Calculated properties

Within r2SCAN+rVV10+SOC, LiSc2BiO6 (R3) (ε_biax = -2.25% in the (0001) plane, all other strains zero) is found to have an energy relative to the unstrained cell of 13.01 meV/atom and a mean in-plane stress, positive in tension of -8.232 GPa. In5GaSb5As (P3m1) (+0.75% biaxial strain in the (0001) plane) was studied in DFT-PBEsol, where its energy relative to the unstrained cell equals 1.041 meV/atom and its mean in-plane stress, positive in tension equals 0.682 GPa. cubic tungsten trioxide (+3% [110]/[001] shear strain) was studied in DFT (LDA), where its energy relative to the unstrained cell equals 2.626 meV/atom and its shear stress equals 2.063 GPa. Within MACE-MPA-0 (machine-learned potential), U3RuRh2Sn3 (P-6) (+1% (0001) biaxial strain) is found to have an energy relative to the unstrained cell of 1.748 meV/atom and a mean in-plane stress, positive in tension of 1.297 GPa. ScAg2O4 (I41/a) (+0.75% uniaxial strain along [001]) was studied in DFT-PBEsol, where its energy relative to the unstrained cell equals 0.359 meV/atom and its uniaxial stress, positive in tension equals 1.454 GPa. Within DFT-PBEsol, WRu2Ni3Al4 (P4mm) (+1% uniaxial deformation along [110]) (remark: doubtful) is found to have an energy relative to the unstrained cell of 0.975 meV/atom. Within DFT-PBEsol, SmAgPb (P63mc) (+0.75% [1-100]/[0001] shear strain) (remark: doubtful: the cells may be in different spin or electronic states, so their differences needn't come from the stated change) is found to have an energy relative to the unstrained cell of -1.537 meV/atom. In3GaAl6As6Sb4 (C2) (+1% uniaxial deformation along [100]) was studied in PET-OMAD-S (machine-learned potential), where its energy relative to the unstrained cell equals 0.464 meV/atom and its uniaxial stress, positive in tension equals 0.539 GPa. Within DFT-PBEsol, Hf4MoWPb2 (P4/mmm) (+1% (100) biaxial strain) (remark: doubtful) is found to have an energy relative to the unstrained cell of 1.688 meV/atom. Within PET-OMat-S (machine-learned potential), Fe7Mn3 (P3m1) (+6.75% [0001]/[11-20] shear strain) is found to have an energy relative to the unstrained cell of 15.81 meV/atom and a shear stress of 7.168 GPa. Within PET-OMat-S (machine-learned potential), Cd2Hg4S3Se3 (P3m1) (+1.2% (0001) biaxial strain) is found to have an energy relative to the unstrained cell of 2.040 meV/atom and a mean in-plane stress, positive in tension of 0.945 GPa. FeIr8 (I4/mmm) (+3% (001) biaxial strain) was studied in DFT-r2SCAN (remark: doubtful), where its energy relative to the unstrained cell equals 41.94 meV/atom. A15 Ta3Au (Pm-3n) (-3% biaxial strain in the (111) plane) was studied in EAM (force field), where its energy relative to the unstrained cell equals 17.53 meV/atom and its mean in-plane stress, positive in tension equals -4.879 GPa. CdHgSSe (Ima2) (+1% (001) biaxial strain) was studied in DFT-PBEsol, where its energy relative to the unstrained cell equals 0.606 meV/atom and its mean in-plane stress, positive in tension equals 0.372 GPa. Within DFT-r2SCAN, In2AsP (P4/mmm) (+2.25% shear strain between [001] and [110]) (remark: doubtful: the k-mesh, or the interpolation on it, may be too coarse) is found to have an energy relative to the unstrained cell of 0.495 meV/atom and a shear stress of 0.461 GPa. Within DFT-r2SCAN, Pt2CuAl (P2/m) (uniaxial strain ∥ [001]: +2%, transverse dimensions constant) (remark: doubtful) is found to have an energy relative to the unstrained cell of 4.324 meV/atom. Ba3ZrTi2O9 (Amm2) (+1% (001) biaxial strain) was studied in rigid-ion Morse (force field), where its energy relative to the unstrained cell equals 2.812 meV/atom and its mean in-plane stress, positive in tension equals 3.308 GPa. Within PET-OMAD-S (machine-learned potential), Mg2PbCl6 (P-31m) (+1.5% biaxial strain in the (0001) plane) is found to have an energy relative to the unstrained cell of 2.020 meV/atom and a mean in-plane stress, positive in tension of 0.859 GPa. Within rigid-ion Morse (force field), Ba2TiSnO6 (Fm-3m) (ε_biax = -2.25% in the (001) plane, all other strains zero) is found to have an energy relative to the unstrained cell of 16.45 meV/atom and a mean in-plane stress, positive in tension of -9.314 GPa. Within PET-MAD-S 1.6 (machine-learned potential), platinum (R-3m) (-2% (0001) biaxial strain) is found to have an energy relative to the unstrained cell of 12.49 meV/atom and a mean in-plane stress, positive in tension of -7.192 GPa. Ba4MgAgSn4 (Cm) (+4.5% [100]/[010] shear strain) was studied in MACE-MPA-0 (machine-learned potential), where its energy relative to the unstrained cell equals 3.564 meV/atom and its shear stress equals 0.717 GPa. Within DFT-PBEsol, Np2Ni2In (P4/mbm) (uniaxial strain ∥ [110]: +3.6%, transverse dimensions constant) (remark: not the ground state; doubtful) is found to have an energy relative to the unstrained cell of 9.950 meV/atom. ordered Hg0.25Zn0.75S (P3m1) (-1% (0001) biaxial strain) was studied in Stillinger-Weber (force field), where its energy relative to the unstrained cell equals 1.436 meV/atom and its mean in-plane stress, positive in tension equals -1.052 GPa. Within PET-MAD-S 1.6 (machine-learned potential), Au2NiSn (R3m) (+1.8% [1-100]/[0001] shear strain) is found to have an energy relative to the unstrained cell of 0.268 meV/atom and a shear stress of 0.238 GPa.